{"formula": "orthorhombic Rh3Ge2", "sg": "Pnma, orthorhombic", "xc": "r²SCAN", "formation energy [eV/atom]": -0.41}
{"formula": "trigonal CrSbSiO6", "sg": "P-31c, trigonal", "xc": "r²SCAN+U", "formation energy [eV/atom]": -2.26}
{"formula": "triclinic Ti3Mg2O8", "sg": "P1, triclinic", "xc": "PBE0", "formation energy [eV/atom]": -3.11}
{"formula": "rhombohedral HgBi3Ba4O12", "sg": "R-3, rhombohedral", "xc": "r²SCAN+rVV10", "formation energy [eV/atom]": -1.95}
{"formula": "hexagonal RhCuO2", "sg": "P6_3/mmc, hexagonal", "xc": "r²SCAN", "formation energy [eV/atom]": -0.81}
{"formula": "Be2SiO4", "sg": "Pc", "xc": "r²SCAN", "formation energy [eV/atom]": -2.94, "measured": "Be2SiO4 (R-3): formation enthalpy -2149.3 kJ/mol, or -3.1823 eV/atom (298.15 K)"}
{"formula": "In2SbTe4", "sg": "R-3m", "xc": "optB86b-vdW", "formation energy [eV/atom]": -0.20}
{"formula": "YNi2Si2", "sg": "I4/mmm", "xc": "r²SCAN", "formation energy [eV/atom]": -0.87}
{"formula": "rhombohedral Sb2TeSe2", "sg": "R-3m, rhombohedral", "xc": "HSE06+D3", "formation energy [eV/atom]": -0.19}
{"formula": "rhombohedral Hf3Cs3Ge3SbO16", "sg": "R3m, rhombohedral", "xc": "r²SCANh", "formation energy [eV/atom]": -2.56}
{"formula": "orthorhombic PdSi3P4", "sg": "Pmn2_1, orthorhombic", "xc": "r²SCAN", "formation energy [eV/atom]": -0.25}
{"formula": "HfSeS", "sg": "P3m1", "xc": "r²SCAN+D4", "formation energy [eV/atom]": -1.68}
{"formula": "orthorhombic TiPrN2", "sg": "Pnma, orthorhombic", "xc": "r²SCAN", "formation energy [eV/atom]": -1.67}
{"formula": "rhombohedral Sn2Ge3Te5", "sg": "R3m, rhombohedral", "xc": "r²SCAN+rVV10", "formation energy [eV/atom]": -0.13}
{"formula": "rhombohedral Be4Hf3C5", "sg": "R-3m, rhombohedral", "xc": "GGA-PBEsol", "formation energy [eV/atom]": -0.59}
{"formula": "orthorhombic AlLiSiS4", "sg": "C222_1, orthorhombic", "xc": "r²SCAN+rVV10", "formation energy [eV/atom]": -1.12}
{"formula": "hexagonal Ga2CaN2", "sg": "P6_3/mmc, hexagonal", "xc": "r²SCAN", "formation energy [eV/atom]": -0.77}
{"formula": "ThTe2S", "sg": "Cmcm", "xc": "r²SCAN+rVV10", "formation energy [eV/atom]": -1.29}
{"formula": "cubic TlTe3", "sg": "Im-3m, cubic", "xc": "r²SCAN+rVV10", "formation energy [eV/atom]": -0.08}
{"formula": "Ti3Se", "sg": "I-4", "xc": "GGA-PBEsol", "formation energy [eV/atom]": -0.71}
{"formula": "Lu2Ge2O7", "sg": "C2/m", "xc": "r²SCAN", "formation energy [eV/atom]": -2.81}
{"formula": "orthorhombic Ti5Ge2N8", "sg": "Cmmm, orthorhombic", "xc": "r²SCAN", "formation energy [eV/atom]": -1.15}
{"formula": "orthorhombic Co2FeB", "sg": "Pnma, orthorhombic", "xc": "r²SCAN", "formation energy [eV/atom]": -0.18}
{"formula": "orthorhombic TaBeLiO4", "sg": "Pnma, orthorhombic", "xc": "HSE", "formation energy [eV/atom]": -2.77}
{"formula": "monoclinic Mo2VLa2TlO12", "sg": "C2/c, monoclinic", "xc": "r²SCAN", "formation energy [eV/atom]": -2.70}
{"formula": "ScSbO4", "sg": "P21212", "xc": "r²SCAN", "formation energy [eV/atom]": -2.54}
{"formula": "rhombohedral germanium telluride", "xc": "HSEsol", "formation energy [eV/atom]": -0.06, "measured": "formation enthalpy -32.64 kJ/mol (298 K)"}
{"formula": "orthorhombic Ir5Sc2Ge", "sg": "Pbam, orthorhombic", "xc": "r²SCAN", "formation energy [eV/atom]": -0.77}
{"formula": "monoclinic Cu3Ge18O32", "sg": "Cm, monoclinic", "xc": "r²SCAN", "formation energy [eV/atom]": -1.61}
{"formula": "hexagonal Re3WC2", "sg": "P-6m2, hexagonal", "xc": "r²SCAN", "formation energy [eV/atom]": -0.09}
{"formula": "monoclinic HgCu2GeTeS3", "sg": "Cm, monoclinic", "xc": "r²SCAN", "formation energy [eV/atom]": -0.29}
{"formula": "rhombohedral Be3Au3Pd", "sg": "R3c, rhombohedral", "xc": "GGA-PBEsol", "formation energy [eV/atom]": -0.18}